DFT results

At the r2SCAN-D4//ωB97X-D3(BJ) level, gaseous Co(iPr-amd) (name: (N,N'-diisopropylacetamidinato)cobalt) (remark: not checked against measurements; a ground state's spin is unsure) shows an adiabatic electron affinity (EA_a) of 0.63 eV and a VDE of the anion of 0.81 eV. According to ωB97M-V//ωB97X-D3(BJ), gaseous IrOF3 (name: trifluorooxoiridium) (remark: not checked against measurements; a ground state's spin is unsure) has an adiabatic electron affinity (EA_a) of 4.21 eV. According to B2GP-PLYP-D3(BJ)//ωB97X-D3(BJ), gaseous BH3(OMe2) (name: (dimethyl ether)trihydridoboron) (remark: not checked against measurements; the ion is at best metastable; a dipole-bound anion wouldn't show in this basis) has an adiabatic electron affinity (anion is a weakly bound complex of fragments) of -0.56 eV. According to ωB97M-V//ωB97X-D3(BJ), gaseous SiF3(NHtBu) (name: (tert-butylamino)trifluorosilane) (remark: not checked against measurements; the ion is at best metastable; a dipole-bound anion wouldn't show in this basis) has an adiabatic electron affinity (EA_a) of -0.86 eV. At the PBE0-D3(BJ)//ωB97X-D3(BJ) level, gaseous PH2(CF3) (name: (trifluoromethyl)phosphine) (remark: not checked against measurements; the ion is at best metastable) shows an adiabatic electron affinity (EA_a) of -0.56 eV and a VDE of the anion of 1.26 eV. According to PBE0-D3(BJ)//ωB97X-D3(BJ), gaseous WO2H (name: hydridodioxotungsten) (remark: not checked against measurements; a ground state's spin is unsure) has an adiabatic electron affinity (EA_a) of 2.05 eV and a VDE of the anion of 2.50 eV. According to ωB97M-V//ωB97X-D3(BJ), gaseous CrBr (name: chromium monobromide) (remark: not checked against measurements; a ground state's spin is unsure) has an adiabatic electron affinity (EA_a) of 1.15 eV and a VDE of the anion of 1.31 eV. According to r2SCAN-D4//ωB97X-D3(BJ), gaseous GeH(OH)3 (name: trihydroxygermane) (remark: not checked against measurements; the ion is at best metastable) has an adiabatic electron affinity (EA_a) of -0.13 eV and a VDE of the anion of 1.57 eV.